| crystal | space group | functional | formation energy [eV per atom] |
|---|---|---|---|
| S1 Se5 Ti3 | Cm | r2SCAN+D3(BJ) | -1.35 |